HSE06 on r²SCAN geometries run on a-InGaZnO4 obtained at a quenching rate of 3 K ps⁻¹, O atom (bonded to 1 In, 1 Ga and 1 Zn; 3.77 Å from the defect) at interstitial H (charge -1; as H on metal; nearest metals Zn at 1.6 Å, Ga at 2.0 Å, Zn at 2.2 Å, Zn at 2.8 Å and Ga at 2.9 Å) (remark: such values missed their lab check; a learned potential made the glass; usually not the lowest form at this charge) finished: ¹⁷O quadrupole coupling constant (C_Q) = 4.58 MHz